Computed values

formula & space group & system & theory & remark & result \\
\hline
GaMn3 & - & (10-10) thin film, thickness ≈ 9 Å, Zn substituted for the outermost Ga & PBEsol & doubtful & ⟨d_NN⟩ 2.428 angstrom; vertical distance between the top and bottom atoms 7.693 angstrom; shortest interatomic distance between a substituted site and the remainder of the film 2.542 angstrom \\
SiS2 & P21/c & In substituting for Si, 12.5% In & r2SCAN+D3(BJ) & - & lattice parameter along the a axis 6.278 angstrom; length of lattice vector b 7.802 angstrom; c 5.953 angstrom; average bond length at the dopant site (4 nearest neighbors) 2.468 angstrom; volumetric strain based on volume per atom 1.523 % \\
Mg2ScNi9 & R-3m & - & PBEsol & - & electronic density of states near the Fermi level (within about 0.4 eV) 1.055 states/eV per atom; spin polarisation near the Fermi level -12.06 %; largest atomic spin magnetic moment 0.181 Bohr magnetons \\
Pt5NiGe3 & Amm2 & - & HSE06 & - & theoretical band-gap energy 0.00 eV \\